First-principles data

Crystal & System & Theory & Computed energy gap [eV] \\
\hline
ZrGa2-type TiAl$_{2}$ & uniaxial [010] strain of +2% & r2SCAN & 0.00 \\